compound & symmetry & method & remark & net magnetic moment μ [μ_B/atom] \\
\hline
Ba2PBr & R-3m & r²SCAN+rVV10 & - & 0.00 \\
Sr₆N₃HI₂ & P3̄m1, #164 & r²SCAN+rVV10 & - & 0.00 \\
Cs2HgS2 & Pbam & r²SCAN+rVV10 & - & 0.00 \\
LiLaGe₂ & Pnma, #62 & r²SCAN+rVV10 & - & 0.00 \\
CePtSn & F4̄3m, #216 & DFT (r2SCAN) & - & 0.00 \\
KGaSnO₄ & P2₁/m, #11 & DFT (r2SCAN) & - & 0.00 \\
Th₂AuSb₃ & P4̄m2, #115 & DFT (r2SCAN) & - & 0.00 \\
NaBaBiF6 & P3 & DFT (r2SCAN) & - & 0.00 \\
ScNbIr₂Bi₂ & I4̄2d, #122 & r²SCAN+rVV10 & - & 0.00 \\
K₂RuONI₅ & Pnma, #62 & r²SCAN+rVV10 & - & 0.00 \\
LaBi3O4S2 & Amm2 & DFT (PBEsol) & - & 0.00 \\
silicon diphosphide (SiP₂) & P3̄m1, #164 & DFT (r2SCAN) & - & 0.00 \\
NaBaBN₂ & P4/nmm, #129 & DFT (r2SCAN) & - & 0.00 \\
HoZn2 & Imma & DFT (r2SCAN) & 4f moments left out & 0.00 \\
ThBr2Cl2 & C2/m & r²SCAN+D4 & - & 0.00 \\
Rb2W3O9(TeO3) & P31c & DFT (r2SCAN) & - & 0.00 \\
KTaSiO5 & Pba2 & DFT (r2SCAN) & - & 0.00 \\
Li₆CaMg₂O₆ & R3̄, #148 & DFT (r2SCAN) & - & 0.00 \\
Pb₃Br₄Cl₁₀ & C2/m, #12 & r²SCAN+rVV10 & - & 0.00 \\
LiHfS₂ & P3̄m1, #164 & r²SCAN+rVV10 & - & 0.00 \\
Li₂FeF₅ & Cm, #8 & r²SCAN+U & - & 0.00 \\
Ac₂Pd₅Ag & I4/mmm, #139 & DFT (r2SCAN) & - & 0.00 \\
K₁₆ZrPb₁₂O₄ & P4̄3n, #218 & r²SCAN+rVV10 & - & 0.00 \\
KSnP & P3m1, #156 & DFT (r2SCAN) & - & 0.00 \\
RbTlI4 & I4mm & DFT (r2SCAN) & - & 0.00 \\
silver(I) iodide (AgI) & P6̄m2, #187 & r²SCAN+rVV10 & - & 0.00 \\
TlCrSn₂S₆ & P3̄1m, #162 & r²SCAN+rVV10 & - & 0.00 \\
NaVB₄ & P6/mmm, #191 & DFT (r2SCAN) & - & 0.00 \\
Ni₂TlIn₂ & P3̄m1, #164 & DFT (r2SCAN) & - & 0.00 \\
Hg₅As₂I₄ & Cc, #9 & r²SCAN+rVV10 & - & 0.00 \\
lithium metatitanate (Li₂TiO₃) & C2/m, #12 & hybrid DFT (HSE06) & - & 0.00 \\
NaAgY₂S₄ & R3̄m, #166 & DFT (r2SCAN) & - & 0.00 \\